First-principles data

At the r2SCAN+rVV10 level, a-Hf-Y-Zr-Mg-O (cation ratio Hf:Y:Zr:Mg = 60:16:16:8) (remark: a learned potential made the glass) shows a density of 7.881 g/cc, a modulus of elasticity of 137 GPa, an avg. CN of cations of 6.32, a mean bond length ⟨d⟩ of 2.140 Å and a formation energy of -3.70 eV/atom. At the r2SCAN+rVV10 level, a-Se-Te-Ge (39 at.% Te and 22 at.% Ge, balance Se) (remark: a learned potential made the glass) shows a density of 4.823 g/cc, a modulus of elasticity of 16.3 GPa, a mean number of nearest neighbours of 2.49, a mean bond length ⟨d⟩ of 2.526 Å and a formation energy of -0.0626 eV/atom. At the r2SCAN+rVV10 level, a-Al-Mg-Ti-O (cation ratio Al:Mg:Ti = 57:35:8) (remark: a learned potential made the glass) shows a density of 3.124 g/cc, a modulus of elasticity of 126 GPa, an avg. CN of cations of 4.61, a mean bond length ⟨d⟩ of 1.891 Å and a formation energy of -3.14 eV/atom. According to r2SCAN+rVV10, a-Al-La-Si-Hf-O (cation ratio Al:La:Si:Hf = 52:20:20:8) (remark: a learned potential made the glass) has a density of 4.302 g/cc, a modulus of elasticity of 105 GPa, an avg. CN of cations of 4.98, a mean bond length ⟨d⟩ of 2.008 Å and a formation energy of -3.34 eV/atom. According to r2SCAN+rVV10, a-Si-P-O (cation ratio Si:P = 85:15) (remark: a learned potential made the glass) has a density of 2.269 g/cc, a modulus of elasticity of 64.6 GPa, an avg. CN of cations of 4.04, a mean bond length ⟨d⟩ of 1.610 Å and a formation energy of -2.84 eV/atom. According to r2SCAN+rVV10, a-Al-Hf-La-O (cation ratio Al:Hf:La = 78:14:8) (remark: a learned potential made the glass) has a density of 4.530 g/cc, a modulus of elasticity of 135 GPa, an avg. CN of cations of 4.90, a mean bond length ⟨d⟩ of 1.934 Å and a formation energy of -3.35 eV/atom. According to r2SCAN+rVV10, a-Ti-Si-La-O (cation ratio Ti:Si:La = 63:24:13) (remark: a learned potential made the glass) has a density of 3.911 g/cc, a modulus of elasticity of 91.8 GPa, an avg. CN of cations of 5.43, a mean bond length ⟨d⟩ of 1.991 Å and a formation energy of -3.28 eV/atom. According to r2SCAN+rVV10, a-Ti-Nb-Ta-O (cation ratio Ti:Nb:Ta = 50:37:13) (remark: a learned potential made the glass) has a density of 4.647 g/cc, a modulus of elasticity of 95.7 GPa, an avg. CN of cations of 5.61, a mean bond length ⟨d⟩ of 1.945 Å and a formation energy of -3.07 eV/atom. At the a learned potential level, a-As-Se-Te-Ge (29.5 at.% Se, 12 at.% Te and 11.5 at.% Ge, balance As) shows a density of 4.551 g/cc, an atomic number density of 33.34 atoms/nm³ and a mean number of nearest neighbours per atom of 2.733. At the r2SCAN+rVV10 level, a-B-Al-Si-O (cation ratio B:Al:Si = 62:33:5) (remark: a learned potential made the glass) shows a density of 2.228 g/cc, a modulus of elasticity of 51.0 GPa, an avg. CN of cations of 3.53, a mean bond length ⟨d⟩ of 1.557 Å and a formation energy of -2.74 eV/atom. According to DFT-r2SCAN, Fe-B-Co metallic glass (34 at.% B and 5 at.% Co, balance Fe) (remark: a learned potential made the glass) has a density of 7.132 g/cc, a mean number of nearest neighbours of 11.9, a mean bond length ⟨d⟩ of 2.381 Å and a formation energy of -0.0431 eV/atom. At the r2SCAN+rVV10 level, amorphous Ti61Hf19Nb15Ga5 oxide (remark: a learned potential made the glass) shows a density of 5.372 g/cc, a modulus of elasticity of 133 GPa, an avg. CN of cations of 5.92, a mean bond length ⟨d⟩ of 1.993 Å and a formation energy of -3.25 eV/atom. At the r2SCAN+rVV10 level, a-Hf29.9Ba5.2Al1.8O53.6N9.5 (remark: a learned potential made the glass) shows a density of 8.574 g/cc, a modulus of elasticity of 121 GPa, an avg. CN of cations of 6.20, a mean bond length ⟨d⟩ of 2.225 Å and a formation energy of -3.33 eV/atom. At the r2SCAN+rVV10 level, a-Te-As-Se (36 at.% As and 25 at.% Se, balance Te) (remark: a learned potential made the glass) shows a density of 5.111 g/cc, a modulus of elasticity of 18.5 GPa, a mean number of nearest neighbours of 2.40, a mean bond length ⟨d⟩ of 2.580 Å and a formation energy of 0.0582 eV/atom. According to r2SCAN+rVV10, a-(Zr0.88Ti0.12)O2 (remark: a learned potential made the glass) has a density of 5.298 g/cc, a modulus of elasticity of 141 GPa, an avg. CN of cations of 6.43, a mean bond length ⟨d⟩ of 2.114 Å and a formation energy of -3.62 eV/atom. At the r2SCAN+rVV10 level, a-Si-Ti-B-P-O (cation ratio Si:Ti:B:P = 72:12:8:8) (remark: a learned potential made the glass) shows a density of 2.331 g/cc, a modulus of elasticity of 57.8 GPa, an avg. CN of cations of 3.99, a mean bond length ⟨d⟩ of 1.628 Å and a formation energy of -2.89 eV/atom. At the r2SCAN+rVV10 level, a-Zn-W-O (cation ratio Zn:W = 80:20) (remark: a learned potential made the glass) shows a density of 5.971 g/cc, a modulus of elasticity of 68.7 GPa, an avg. CN of cations of 4.44, a mean bond length ⟨d⟩ of 1.951 Å and a formation energy of -1.78 eV/atom. At the r2SCAN+rVV10 level, a-Te-Sb (35 at.% Sb, balance Te) (remark: a learned potential made the glass) shows a density of 5.898 g/cc, a modulus of elasticity of 21.0 GPa, a mean number of nearest neighbours of 2.67 and a formation energy of 0.0105 eV/atom. At the r2SCAN+rVV10 level, a-Te-Ge-Ga (14 at.% Ge and 8 at.% Ga, balance Te) (remark: a learned potential made the glass) shows a density of 5.455 g/cc, a modulus of elasticity of 20.1 GPa, a mean number of nearest neighbours of 2.62, a mean bond length ⟨d⟩ of 2.711 Å and a formation energy of 0.00742 eV/atom. At the DFT-r2SCAN level, Fe-B-Co-Ti metallic glass (14 at.% B, 13 at.% Co and 10 at.% Ti, balance Fe) (remark: a learned potential made the glass) shows a density of 7.218 g/cc, a mean number of nearest neighbours of 12.4, a mean bond length ⟨d⟩ of 2.529 Å and a formation energy of -0.00926 eV/atom. According to r2SCAN+rVV10, a-In-Sn-Ge-O (cation ratio In:Sn:Ge = 70:25:5) (remark: a learned potential made the glass) has a density of 6.635 g/cc, a modulus of elasticity of 111 GPa, an avg. CN of cations of 5.59, a mean bond length ⟨d⟩ of 2.113 Å and a formation energy of -1.78 eV/atom. According to r2SCAN+rVV10, amorphous In70Mg30 oxide (remark: a learned potential made the glass) has a density of 6.073 g/cc, a modulus of elasticity of 110 GPa, an avg. CN of cations of 5.37, a mean bond length ⟨d⟩ of 2.126 Å and a formation energy of -2.06 eV/atom. At the r2SCAN+rVV10 level, a-Al-Ta-Zr-Si-O (cation ratio Al:Ta:Zr:Si = 40:37:18:5) (remark: a learned potential made the glass) shows a density of 5.668 g/cc, a modulus of elasticity of 115 GPa, an avg. CN of cations of 5.33, a mean bond length ⟨d⟩ of 1.938 Å and a formation energy of -3.19 eV/atom. According to r2SCAN+rVV10, a-Ge-S-Se (32 at.% S and 28 at.% Se, balance Ge) (remark: a learned potential made the glass) has a density of 3.851 g/cc, a modulus of elasticity of 24.6 GPa, a mean number of nearest neighbours of 2.75, a mean bond length ⟨d⟩ of 2.339 Å and a formation energy of -0.214 eV/atom. According to r2SCAN+rVV10, a-Si-Al-La-O (cation ratio Si:Al:La = 61:24:15) (remark: a learned potential made the glass) has a density of 3.145 g/cc, a modulus of elasticity of 68.6 GPa, an avg. CN of cations of 4.47, a mean bond length ⟨d⟩ of 1.868 Å and a formation energy of -3.15 eV/atom. At the r2SCAN+rVV10 level, amorphous Al34B34Si32 oxide (remark: a learned potential made the glass) shows a density of 2.303 g/cc, a modulus of elasticity of 62.5 GPa, an avg. CN of cations of 3.77, a mean bond length ⟨d⟩ of 1.619 Å and a formation energy of -2.86 eV/atom. According to a learned potential, amorphous Si69La25Ti6 oxide has a density of 3.335 g/cc, an atomic number density of 66.40 atoms/nm³ and a cation coordination number (average) of 4.75. At the r2SCAN+rVV10 level, a-Te-Si-In (22 at.% Si and 17 at.% In, balance Te) (remark: a learned potential made the glass) shows a density of 4.865 g/cc, a modulus of elasticity of 20.8 GPa, a mean number of nearest neighbours of 2.92, a mean bond length ⟨d⟩ of 2.669 Å and a formation energy of -0.120 eV/atom. According to r2SCAN+rVV10, a-Si-B-Al-O (cation ratio Si:B:Al = 37:35:28) (remark: a learned potential made the glass) has a density of 2.225 g/cc, a modulus of elasticity of 53.2 GPa, an avg. CN of cations of 3.70, a mean bond length ⟨d⟩ of 1.599 Å and a formation energy of -2.85 eV/atom. According to r2SCAN+rVV10, a-Te-Sb-Ga (30 at.% Sb and 23 at.% Ga, balance Te) (remark: a learned potential made the glass) has a density of 5.688 g/cc, a modulus of elasticity of 29.5 GPa, a mean number of nearest neighbours of 3.11, a mean bond length ⟨d⟩ of 2.769 Å and a formation energy of -0.126 eV/atom. According to r2SCAN+rVV10, a-Zn-Mg-Al-Ga-O (cation ratio Zn:Mg:Al:Ga = 49:26:18:7) (remark: a learned potential made the glass) has a density of 4.427 g/cc, a modulus of elasticity of 109 GPa, an avg. CN of cations of 4.30, a mean bond length ⟨d⟩ of 1.943 Å and a formation energy of -2.26 eV/atom. According to r2SCAN+rVV10, a-Si22.1Al18.8O32.5N26.6 (remark: a learned potential made the glass) has a density of 2.950 g/cc, a modulus of elasticity of 170 GPa, an avg. CN of cations of 4.12, a mean bond length ⟨d⟩ of 1.762 Å and a formation energy of -2.15 eV/atom.